DFT results

When an O atom (bonded to 1 Ga and 2 Zn; to 1 In, 1 Ga and 2 Zn without the defect; 3.02 Å from the defect) at an O vacancy (charge 0; the missing O was bonded to 1 In and 2 Zn; nearest metals In at 2.0 Å, Zn at 2.2 Å, Zn at 2.6 Å, Ga at 3.1 Å and Ga at 3.3 Å) in amorphous InGaZnO4 of low density (4.75 g/cm³) is calculated with r²SCAN (remark: not checked against measurements; a learned potential made the glass; includes a lasting rearrangement of the glass; with the core hole its sign may differ), the ΔE$_{B}$(O 1s, initial state) with respect to the pristine-film O average is -0.35 eV and the initial-state ΔBE(O 1s) vs. the same atom without the defect is -0.32 eV.